crystal  symmetry  case  method  remark  result  experiment
Au12Ge  Im-3, No. 204  Pd incorporated on the Au sublattice, 1/24 substitution  PBEsol  doubtful  density of states within about 0.4 eV of the Fermi level 0.358 states/eV per atom  -
Ti2Mo2C3  R-3m, No. 166  -  r2SCAN+SOC  -  density of states within about 0.4 eV of the Fermi level 0.314 states/eV per atom  -
FeB  I41/amd, No. 141  -  PBEsol+DMFT  -  largest lasting moment of a d shell in the paramagnet 0.856 μB; largest instantaneous moment of a d shell 1.865 μB; mass enhancement of the quasiparticles 2.469  -
ordered MoS1.25Se0.25Te0.5  Pm, No. 6  -  HSE06+D3(BJ)  -  calculated widest gap near the Fermi level 0.831 eV; calculated gap between filled and empty levels 0.831 eV  -
Zr2AuAg  I4/mmm, No. 139  (100) face, 10.6 Å thick layer  WC  doubtful: it includes the strain energy of another functional's geometry  surface energy 1.6 J/m²  -
TbZrSb  I4/mmm, No. 139  -  vdW-DF2  -  net magnetic moment 2.1 μB per atom  -
ordered Zr0.5Ti1.5B  Cm, No. 8  -  optB88-vdW  -  density of states within about 0.4 eV of the Fermi level 0.870 states/eV per atom; energy of mixing from Zr2B and Ti2B in the C2/m structure 39.20 meV/atom  -
AuAg2  I4/mmm, No. 139  neutral vacant Au site, 27-atom host supercell, Au-rich regime  r²SCAN  -  formation energy 0.7 eV  -
9R-BaSiO3  -  -  r²SCAN  -  elastic constant C44 76.50 GPa; Poisson's ratio (Hill average) 0.237; longitudinal speed of sound in a polycrystal 6.807 km/s; transverse speed of sound in a polycrystal 3.998 km/s; elastic Debye temperature 578.7 K  -
Ga2Se3S2  Cm  -  PET-MAD-S 1.6 (machine-learned potential)  -  elastic Debye temperature 250.0 K  -
Ba2ZnReO6  Fm-3m, No. 225  Pb incorporated on the Ba sublattice, 1/8 substitution  r²SCAN  -  substitution energy 4.6 eV  -
ordered Mg0.2Zn0.8O  Immm, No. 71  Ag incorporated on the Zn sublattice (site 2 of 2), 1/20 substitution  r2SCAN+rVV10  -  net spin moment of the cell 1 μB; largest spin moment on one atom 0.414 μB  -
Na3ScBr6  P-31c, No. 163  (0001) face, 6.5 Å thick layer  PBEsol  -  mean distance to the nearest neighbour 2.694 Å; distance between the film's outermost nuclei 3.991 Å; shortest distance between two atoms 2.643 Å  -
FeRh6Pt  P4/mmm  Os substituting for Fe, 1 in 4  PBEsol  -  substitution energy 0.1 eV  -
HfZr6C2N5  Imm2  -  PBEsol  -  density of states within about 0.4 eV of the Fermi level 0.275 states/eV per atom  -
Ti3Nb2Ru5  P2/m, No. 10  -  r²SCAN  -  volume 15 Å³ per atom  -
BaAl2Te4  P4/nbm, No. 125  (101) face, 5.2 Å thick layer  PBEsol  -  ionization potential 5.1 eV  -
KHoS2  R-3m, No. 166  -  HSEsol  not the ground state  net magnetic moment 1.0 μB per atom  -
Au4In  C2/m, No. 12  neutral antisite Au on the In sublattice, 30-site supercell  HSE03  -  density of states within about 0.4 eV of the Fermi level 0.268 states/eV per atom  -
AuBi  -  (10-10) surface slab, about 12 Å thick, with tin in place of the outermost bismuth  HSE06  doubtful  work function 4.3 eV  -
Pb5Sn2S5Se2  Cm, No. 8  neutral antisite Se on the S sublattice (site 2 of 5), 42-atom simulation cell, with respect to the elemental phases  r²SCAN  -  formation energy 0.1 eV  -
HfCuZn  P-62m, No. 189  -  PBEsol  without LO-TO splitting  highest zone-center phonon frequency 228 cm⁻¹  -
ZnTe  F-43m  Ge substituting for Te, 1 in 16  DD-RSH-CAM  -  calculated widest gap near the Fermi level 1.847 eV; calculated gap between filled and empty levels 0.000 eV  undoped ZnTe (zinc blende, F-43m): band gap 2.25 eV
HfTiVSe6  Cm, No. 8  2D slab, number of layers: 1  vdW-DF-cx  -  work function 5.6 eV  -
HgAlGa3Sb4Te  Pm, No. 6  -  r²SCAN  -  mean electron effective mass 0.03 electron masses  -
Cu6MnWSe8  P-4m2, No. 115  neutral vacant Se site (next to 3 Cu and 1 Mn), 32-site supercell  PBEsol  -  net spin moment of the cell 8 μB; largest spin moment on one atom 3.833 μB  -
ordered Hg0.8Zn0.2Se0.4Te0.6  Imm2, No. 44  (100) face, 6.6 Å thick layer  r²SCAN  -  ionization potential 5.2 eV  -
SrO  -  (10-11) surface slab, about 15 Å thick, with sulfur in place of the outermost oxygen  HSE06  -  ionization potential 7.1 eV  -
CaPd2O4  I41/a, No. 88  neutral vacant Ca site, 28-site supercell  r²SCAN  -  mean outward shift of the defect site's first shell of neighbours 0.193 Å; largest shift of a host atom 0.268 Å  -
MgPbS2  R-3m, No. 166  (11-20) face, 5.8 Å thick layer  LDA  doubtful: it includes the strain energy of another functional's geometry  surface energy 0.9 J/m²  -
YFeAl4  Pmma, No. 51  Ti incorporated on the Y sublattice, 1/4 substitution  HSE06  doubtful: it includes the strain energy of another functional's geometry  substitution energy 1.5 eV  -
Ni3In2Bi  P-6m2, No. 187  neutral antisite Ni on the Bi sublattice, 36-atom simulation cell, with respect to the elemental phases  MACE-MPA-0 (machine-learned potential)  -  formation energy 0.6 eV  -